First-principles data

BaPdH2 (R-3m) by vdW-DF-cx → bulk modulus 30 GPa
TlSe-type InGaTe₂ (I4/mcm), biaxial ε∥ = +1%, (110) plane by HSE → cell volume per atom 31.1 Å³ per atom